Simulation summary

DD-RSH-CAM gives a P-on-Se substitution (P_{Se}) in γ-indium(II) selenide (space group R3m) (3a site, CN = 3 (In), d_avg = 2.65 Å) (remark: this charge state isn't settled) a minimum P–In interatomic distance in charge state 0 of 2.51 Å and an off-center displacement of P (charge state 0) of 0.05 Å.
HSE06 predicts that P on N's site in wurtzite InN (space group P63mc) has a minimum P–In interatomic distance in charge state 0 of 2.43 Å and an off-center displacement of P (charge state 0) of 0.05 Å.